a-In-Zn-O (cation ratio In:Zn = 2:1), In atom (with a share of the trapped electrons; neighbours O at 2.10, 2.12, 2.15 and 2.16 Å; nearest metal In at 2.80 Å; 2.28 Å from the defect) at an O vacancy (charge 0; the missing O was bonded to 3 In; nearest metals In at 1.7 Å, In at 2.3 Å, In at 2.5 Å, In at 3.0 Å and In at 3.2 Å) | HSE06 ΔSCF on r²SCAN geometries (remark: not checked against measurements; a learned potential made the glass; the structure isn't a minimum in HSE06) | ΔEB(In 3d) with respect to the pristine-film In average: -0.18 eV